Compound; Symmetry; Case; Theory; Remark; Result
CuAu-ordered Ga2PAs; -; neutral H in an interstitial position, biaxially strained by +1% in the (001) plane, supercell of 32 atoms, pure-element chemical potentials; MACE-MPA-0+D3(BJ) (machine-learned potential); -; formation energy E_f 0.90 eV
PtPdGeSi; P2_1/m, monoclinic; (010) facet, thickness t = 3.6 Å; GGA-PBE; -; "⟨dNN⟩ 2.436 Å; slab thickness between the outermost nuclei 2.953 Å; separation of the closest pair of atoms 2.394 Å"
Hf2Sn2TeS3Se4; P1, triclinic; -; PBE0; -; computed energy gap 2.29 eV
Si9C; R3m, rhombohedral; -; PET-MAD-S 1.6 (machine-learned potential); without LO-TO splitting; ω_max(Γ) 755 cm^-1